Simulation summary

Formula, Space group, System, Method, VBM depth below vacuum [eV]
SnSi₂Ge₃, P3m1, "(112̄0) face, slab thickness 8.2 Å, H-passivated", LDA, 4.6